{"compound": "BaB2GeO6", "space_group": "R-3, no. 148", "method": "MACE-MPA-0 (machine-learned potential)", "elastic constant C44 [GPa]": 34.23, "Poisson's ratio (Hill average)": 0.296, "longitudinal speed of sound in a polycrystal [km/s]": 6.175, "transverse speed of sound in a polycrystal [km/s]": 3.322, "elastic Debye temperature [K]": 481.0}
{"compound": "ZnCd2Hg3Te6", "space_group": "P3m1, no. 156", "method": "PET-MAD-S 1.6+D3(BJ) (machine-learned potential)", "elastic constant C44 [GPa]": 10.60, "Poisson's ratio (Hill average)": 0.360, "longitudinal speed of sound in a polycrystal [km/s]": 2.953, "transverse speed of sound in a polycrystal [km/s]": 1.381, "elastic Debye temperature [K]": 143.5}
{"compound": "Li2Cd2PSb", "space_group": "R3m", "method": "GGA-PBEsol", "elastic constant C44 [GPa]": 28.53, "Poisson's ratio (Hill average)": 0.258, "longitudinal speed of sound in a polycrystal [km/s]": 4.154, "transverse speed of sound in a polycrystal [km/s]": 2.372, "elastic Debye temperature [K]": 283.1}
{"compound": "Ta2HfC2Si", "space_group": "I4mm, no. 107", "method": "PET-MAD-S 1.6 (machine-learned potential)", "elastic constant C44 [GPa]": 49.02, "Poisson's ratio (Hill average)": 0.330, "longitudinal speed of sound in a polycrystal [km/s]": 4.999, "transverse speed of sound in a polycrystal [km/s]": 2.521, "elastic Debye temperature [K]": 346.3}
{"compound": "NiPtBi2", "space_group": "P-3m1", "method": "SevenNet-0 (machine-learned potential)", "elastic constant C44 [GPa]": 29.56, "Poisson's ratio (Hill average)": 0.401, "longitudinal speed of sound in a polycrystal [km/s]": 3.265, "transverse speed of sound in a polycrystal [km/s]": 1.329, "elastic Debye temperature [K]": 160.6}
{"compound": "Sr2PbO4", "space_group": "I4/mmm, no. 139", "method": "SevenNet-l3i5 (machine-learned potential)", "elastic constant C44 [GPa]": 38.09, "Poisson's ratio (Hill average)": 0.293, "longitudinal speed of sound in a polycrystal [km/s]": 4.998, "transverse speed of sound in a polycrystal [km/s]": 2.702, "elastic Debye temperature [K]": 350.6}
{"compound": "antiperovskite Mg3NBi", "method": "DFT-LDA", "elastic constant C44 [GPa]": 72.28, "Poisson's ratio (Hill average)": 0.204, "longitudinal speed of sound in a polycrystal [km/s]": 5.265, "transverse speed of sound in a polycrystal [km/s]": 3.211, "elastic Debye temperature [K]": 416.0}
{"compound": "Ba2MgTe2F2", "space_group": "P-4m2, no. 115", "method": "SevenNet-0 (machine-learned potential)", "elastic constant C44 [GPa]": 17.50, "Poisson's ratio (Hill average)": 0.316, "longitudinal speed of sound in a polycrystal [km/s]": 3.489, "transverse speed of sound in a polycrystal [km/s]": 1.810, "elastic Debye temperature [K]": 196.5}
{"compound": "LaNb2Al4", "space_group": "I4/mmm", "method": "MACE-MPA-0 (machine-learned potential)", "elastic constant C44 [GPa]": 51.61, "Poisson's ratio (Hill average)": 0.266, "longitudinal speed of sound in a polycrystal [km/s]": 5.879, "transverse speed of sound in a polycrystal [km/s]": 3.319, "elastic Debye temperature [K]": 408.8}
{"compound": "CuGaSn", "space_group": "F-43m", "method": "GGA-PBEsol", "elastic constant C44 [GPa]": 21.63, "Drude plasma energy (mean over directions) [eV]": 8.289, "resistivity times mean free path, ρλ (mean over directions) [10⁻¹⁶ Ω m²]": 8.698, "Poisson's ratio (Hill average)": 0.370, "longitudinal speed of sound in a polycrystal [km/s]": 3.845, "transverse speed of sound in a polycrystal [km/s]": 1.746}
{"compound": "CuIn2PSe2", "space_group": "I-4m2", "method": "BLYP+SOC", "elastic constant C44 [GPa]": 30.99, "Poisson's ratio (Hill average)": 0.279, "longitudinal speed of sound in a polycrystal [km/s]": 3.958, "transverse speed of sound in a polycrystal [km/s]": 2.190, "elastic Debye temperature [K]": 240.8}
{"compound": "Mg2HgZn2O5", "space_group": "R3m, no. 160", "method": "MACE-MPA-0 (machine-learned potential)", "elastic constant C44 [GPa]": 24.86, "Poisson's ratio (Hill average)": 0.355, "longitudinal speed of sound in a polycrystal [km/s]": 5.101, "transverse speed of sound in a polycrystal [km/s]": 2.415, "elastic Debye temperature [K]": 341.3}
{"compound": "SiBiSe3", "space_group": "R-3", "method": "PET-OMat-S+D3(BJ) (machine-learned potential)", "elastic constant C44 [GPa]": 9.45, "Poisson's ratio (Hill average)": 0.274}
{"compound": "LaCaAuAg", "space_group": "F-43m, no. 216", "method": "HSE", "elastic constant C44 [GPa]": 23.01, "Poisson's ratio (Hill average)": 0.320, "longitudinal speed of sound in a polycrystal [km/s]": 3.273, "transverse speed of sound in a polycrystal [km/s]": 1.685, "elastic Debye temperature [K]": 189.1}
{"compound": "Hf2TiGeC4", "space_group": "P3m1, no. 156", "method": "PET-MAD-S 1.6 (machine-learned potential)", "elastic constant C44 [GPa]": 50.37, "Poisson's ratio (Hill average)": 0.324, "longitudinal speed of sound in a polycrystal [km/s]": 5.490, "transverse speed of sound in a polycrystal [km/s]": 2.799, "elastic Debye temperature [K]": 384.9}
{"compound": "NbW3", "space_group": "P4/mmm, no. 123", "method": "PET-OMAD-S (machine-learned potential)", "elastic constant C44 [GPa]": 97.22, "Poisson's ratio (Hill average)": 0.332, "longitudinal speed of sound in a polycrystal [km/s]": 4.833, "transverse speed of sound in a polycrystal [km/s]": 2.426, "elastic Debye temperature [K]": 320.9}
{"compound": "IrCu2Ga", "space_group": "P4/mmm, no. 123", "method": "MACE-MPA-0 (machine-learned potential)", "elastic constant C44 [GPa]": 86.91, "Poisson's ratio (Hill average)": 0.359, "longitudinal speed of sound in a polycrystal [km/s]": 4.620, "transverse speed of sound in a polycrystal [km/s]": 2.167, "elastic Debye temperature [K]": 307.3}
{"compound": "Ti4Ni4In2SbAs", "space_group": "I-4, no. 82", "method": "PET-OMat-S+D3(BJ) (machine-learned potential)", "elastic constant C44 [GPa]": 68.14, "Poisson's ratio (Hill average)": 0.276, "longitudinal speed of sound in a polycrystal [km/s]": 5.618, "transverse speed of sound in a polycrystal [km/s]": 3.127, "elastic Debye temperature [K]": 409.2}
{"compound": "Ba2SrNa", "space_group": "P4mm, no. 99", "method": "PET-MAD-S 1.6 (machine-learned potential)", "elastic constant C44 [GPa]": 8.55, "Poisson's ratio (Hill average)": 0.203, "longitudinal speed of sound in a polycrystal [km/s]": 2.415, "transverse speed of sound in a polycrystal [km/s]": 1.473, "elastic Debye temperature [K]": 126.5}
{"compound": "Mg2Ga2Se3Te2", "space_group": "P-3m1, no. 164", "method": "PET-OMAD-S+D3(BJ) (machine-learned potential)", "elastic constant C44 [GPa]": 19.44, "Poisson's ratio (Hill average)": 0.284}
{"compound": "TiNbGe", "space_group": "I4/mmm, no. 139", "method": "PET-OMat-S (machine-learned potential)", "elastic constant C44 [GPa]": 35.96, "Poisson's ratio (Hill average)": 0.336}
{"compound": "MgCdSn2Sb4", "space_group": "I-4", "method": "SevenNet-l3i5 (machine-learned potential)", "elastic constant C44 [GPa]": 10.29, "Poisson's ratio (Hill average)": 0.391, "longitudinal speed of sound in a polycrystal [km/s]": 3.171, "transverse speed of sound in a polycrystal [km/s]": 1.341, "elastic Debye temperature [K]": 136.6}
{"compound": "CrAs2", "space_group": "P-6m2, no. 187", "method": "GGA-PBEsol", "elastic constant C44 [GPa]": 60.44, "Poisson's ratio (Hill average)": 0.292, "longitudinal speed of sound in a polycrystal [km/s]": 5.206, "transverse speed of sound in a polycrystal [km/s]": 2.821, "elastic Debye temperature [K]": 367.2}
{"compound": "Mn3CoSn8", "space_group": "P422, no. 89", "method": "MACE-MPA-0 (machine-learned potential)", "elastic constant C44 [GPa]": 32.71, "Poisson's ratio (Hill average)": 0.242, "longitudinal speed of sound in a polycrystal [km/s]": 3.705, "transverse speed of sound in a polycrystal [km/s]": 2.160, "elastic Debye temperature [K]": 262.8}